DFT results

r²SCAN predicts that an O atom (bonded to 2 Ga and 1 Zn; 2.94 Å from the defect) at interstitial H (charge -1; as a hydroxyl; nearest metals Zn at 2.4 Å, Zn at 2.4 Å, Ga at 2.5 Å, In at 2.9 Å and Ga at 2.9 Å) in InGaZnO<sub>4</sub> in a low-density amorphous state at 5.53 g/cm³ (remark: such values missed their lab check; a learned potential made the glass; metals trap two of the electrons, and in HSE06 such forms are almost never as stable as charge +1; includes a lasting rearrangement of the glass) has a nuclear quadrupole coupling constant C_Q of ¹⁷O of 4.24 MHz and a quadrupolar asymmetry of 0.54.